Computed values

## wurtzite-type Al0.67Sc0.33N substituted with calcium on 12.5% of the cation sites and compensating nitrogen vacancies on 4.17% of the nitrogen sites, relaxed lattice parameters and positions (zero stress), one Al26Sc16Ca6N46 SQS, no configurational averaging
r²SCAN+rVV10 results
remark: this method missed its lab check; linear only in small strains
electromechanical coupling factor kt²: 30.8 %

## Zr-doped wurtzite AlN with Zr on 6.25% of cation sites and charge-compensating vacancies on 2.08% of cation sites, (0001) film, in-plane biaxial strain -3%, a single quasi-random Al44Zr3N48 configuration
r²SCAN+rVV10 results
remark: this method missed its lab check
electromechanical coupling factor kt²: 9.4 %